* RhAl in Pm-3m, 0.2 at.% excess Al: PBEsol + dilute-defect thermodynamics (remark: the same calculation in r2SCAN missed its lab check on diffusion in compounds; a lower path may exist) effective activation energy for diffusion via the Al interstitial at 300 °C (formation + migration) 7.13 eV